Computed values

[SCAN+rVV10] NbIr₂Co (space group P4/mmm): mean atomic volume = 13.5 Å³/atom
[optB88-vdW] Hf₆Co₄Cu₅Au (space group Amm2), uniaxially strained by -2.4% along [001]: density of states N(E) averaged over approximately E_F ± 0.4 eV = 0.740 states/eV per atom
[PET-OMAD-S (machine-learned potential)] Ga₂Al₂AsSb₃ (space group Fmm2), atomic ordering with Amm2 symmetry: mean atomic volume = 27.2 Å³/atom
[hybrid DFT (HSE06)] HfTi3O8 (space group P422): computed VBM–CBM gap = 3.86 eV
[r2SCAN0] RbPbGeO₃F (space group P-6m2): computed VBM–CBM gap = 5.14 eV
[revM11] Rb₂K₂AgAuP₂ (space group Pm): computed VBM–CBM gap = 5.71 eV
[SevenNet-0 (machine-learned potential)] HfAg₃ (space group Pm-3m): bulk modulus = 103 GPa
[PET-OMat-S (machine-learned potential)] Os₂Ni₉As (space group P4/mmm): bulk modulus = 209 GPa